DFT results

According to PBEsol ΔSCF on r2SCAN geometries, the C<sub>i</sub>-O<sub>i</sub> complex in 4H-SiC (P6<sub>3</sub>mc) (4H polytype, charge -2, on the C site with 4 Si at 1.88 to 1.90 Å, atom: Si with 1 O at 1.86 Å and 5 C at 1.86 to 2.36 Å, 1.9 Å from the defect) (remark: such values missed their lab check; the frozen core may make Si's shifts 10 to 20% too large) has a Si 2p XPS chemical shift vs. the equivalent site in the defect-free crystal of -1.00 eV and a Si 2p core-level binding energy shift relative to the average over Si sites in the perfect crystal of -0.98 eV.